{"formula": "diamond (C)", "case": "niobium on a lattice site, charge +1, Nb relaxed off the site, no free-carrier scattering, 1e20 defects/cm³", "xc": "HSE06 (partly with r2SCAN force constants) + T-matrix and Boltzmann transport", "remark": "the same calculation in r2SCAN missed its lab check on dopants that give free carriers; from a small supercell, whose images affect the defect strongly", "κ_lat at room temperature with boundary scattering (L = 20 nm) [W/mK]": 58.9, "κ_lat at room temperature with boundary scattering (L = 100 nm) [W/mK]": 143, "κ_lat at room temperature with boundary scattering (L = 1000 nm) [W/mK]": 246}
{"formula": "wurtzite BeO", "sg": "P6_3mc, hexagonal", "case": "silicon on the beryllium site, neutral, 1e20 defects/cm³, averaged over directions", "xc": "PBEsol (partly with r2SCAN force constants) + T-matrix and Boltzmann transport", "remark": "the same calculation in r2SCAN missed its lab check; rough, as a distortion around the defect is nearly unstable", "κ_lat at room temperature with boundary scattering (L = 20 nm) [W/mK]": 39.7, "κ_lat at room temperature with boundary scattering (L = 100 nm) [W/mK]": 74.8, "κ_lat at room temperature with boundary scattering (L = 1000 nm) [W/mK]": 102}
{"formula": "alpha-Al2O3", "sg": "R-3c, rhombohedral", "case": "gold on the aluminum site, charge +2, no free-carrier scattering, 1e20 defects/cm³, averaged over directions", "xc": "r2SCAN + T-matrix and Boltzmann transport", "remark": "this method missed its lab check on dopants that give free carriers; the defect's scattering is probably a little low; may not be converged in the phonon mesh", "κ_lat at room temperature with boundary scattering (L = 20 nm) [W/mK]": 10.3, "κ_lat at room temperature with boundary scattering (L = 100 nm) [W/mK]": 14.9, "κ_lat at room temperature with boundary scattering (L = 1000 nm) [W/mK]": 20.5}
{"formula": "MgO", "sg": "Fm-3m", "case": "C on O's site, charge +4, C relaxed off the site, like an interstitial beside a vacancy, no free-carrier scattering, 1e20 defects/cm³", "xc": "PBEsol (partly with r2SCAN force constants) + T-matrix and Boltzmann transport", "remark": "the same calculation in r2SCAN missed its lab check on dopants that give free carriers", "lattice thermal conductivity at room temperature with defect scattering from the mass difference only [W/mK]": 54.0}
{"formula": "4H-SiC", "case": "iron interstitial, 4H polytype, charge -2, no free-carrier scattering, 1e20 defects/cm³", "xc": "r2SCAN + T-matrix and Boltzmann transport", "remark": "this method missed its lab check on dopants that give free carriers; the defect's scattering is probably a little low", "phonon thermal conductivity normal to the c-axis at room temperature [W/mK]": 203, "c-axis lattice thermal conductivity κL at room temperature [W/mK]": 178}
{"formula": "tetragonal rutile SnO2", "case": "molybdenum on the tin site, charge +2, no free-carrier scattering, 1e20 defects/cm³, averaged over directions", "xc": "HSE06 (partly with r2SCAN force constants) + T-matrix and Boltzmann transport", "remark": "the same calculation in r2SCAN missed its lab check on dopants that give free carriers; the defect's scattering is probably a little low; the change in the bonds probably reaches beyond the atoms calculated", "lattice thermal conductivity κL at room temperature including only the force-constant perturbation of the defect [W/mK]": 32.8}
{"formula": "c-In2O3", "case": "gallium on the indium site, S6-symmetric In site, neutral, 1e20 defects/cm³", "xc": "HSE06 (partly with r2SCAN force constants) + T-matrix and Boltzmann transport", "remark": "the same calculation in r2SCAN missed its lab check", "κ_lat at room temperature with boundary scattering (L = 20 nm) [W/mK]": 3.72, "κ_lat at room temperature with boundary scattering (L = 100 nm) [W/mK]": 6.11, "κ_lat at room temperature with boundary scattering (L = 1000 nm) [W/mK]": 10.1}
{"formula": "zinc-blende BAs", "case": "phosphorus on the boron site, charge +2, no free-carrier scattering, 1e20 defects/cm³", "xc": "r2SCAN + T-matrix and Boltzmann transport", "remark": "this method missed its lab check on dopants that give free carriers", "lattice thermal conductivity at room temperature with defect scattering from the mass difference only [W/mK]": 751, "lattice thermal conductivity κL at room temperature including only the force-constant perturbation of the defect [W/mK]": 318}